First-principles data

the reaction CH3OH* → CH2OH* + H* on Mo(110) precovered with 2.3 (Cp) per nm², 1.75 nm² cell | harmonic transition-state theory on r2SCAN+rVV10//rev-vdW-DF2 (remark: the same calculation in rev-vdW-DF2 missed its lab check on clean surfaces' barriers) | log10 of the forward rate constant in s⁻¹ (200 °C): 6.0 | log10 of the forward rate constant in s⁻¹ (300 °C): 7.2 | log10 of the forward rate constant in s⁻¹ (400 °C): 8.0 | log10 of the backward rate constant in s⁻¹ (300 °C, per site at unit coverages): 0.7
the reaction Ru(tmm)(CO)3* → Ru(tmm)(CO)2* + CO* on Ru(0001), tmm: trimethylenemethane | harmonic transition-state theory on RPBE//rev-vdW-DF2 (remark: the saddle is mainly another motion than the bond's breaking) | log10 of the forward rate constant in s⁻¹ (200 °C): 8.7 | log10 of the forward rate constant in s⁻¹ (300 °C): 9.3 | log10 of the forward rate constant in s⁻¹ (400 °C): 9.8 | log10 of the backward rate constant in s⁻¹ (300 °C, per site at unit coverages): 0.4 | log10 of the reaction probability per collision from the gas (300 °C): -0.1
CH4* → CH3* + H* on Rh(111) precovered with 6.0 × 10¹⁴ CH3 cm⁻², supercell area of 1.01 nm² | harmonic transition-state theory on r2SCAN+rVV10//rev-vdW-DF2 (remark: the same calculation in rev-vdW-DF2 missed its lab check on clean surfaces' barriers; the search may have missed a lower arrangement of the layer; the slab's lower magnetic state isn't used) | log10 of the forward rate constant in s⁻¹ (200 °C): 2.5 | log10 of the forward rate constant in s⁻¹ (300 °C): 3.9 | log10 of the forward rate constant in s⁻¹ (400 °C): 4.8 | log10 of the backward rate constant in s⁻¹ (300 °C, per site at unit coverages): 6.5 | log10 of the reaction probability per collision from the gas (300 °C, if the layer doesn't block it): -6.8
reaction Ir(C2H4)2(Cp)* + H* → Ir(C2H4)2* + CpH* on Ir(211) | harmonic transition-state theory on r2SCAN+rVV10//rev-vdW-DF2 (remark: the same calculation in rev-vdW-DF2 missed its lab check on barriers; the path may rise further; a lower path, on which other bonds change too, may exist; only an estimate, as no saddle converged) | log10 of the forward rate constant in s⁻¹ (200 °C, per site at unit coverages): 3.5 | log10 of the forward rate constant in s⁻¹ (300 °C, per site at unit coverages): 5.3 | log10 of the forward rate constant in s⁻¹ (400 °C, per site at unit coverages): 6.5 | log10 of the backward rate constant in s⁻¹ (300 °C, per site at unit coverages): -11.1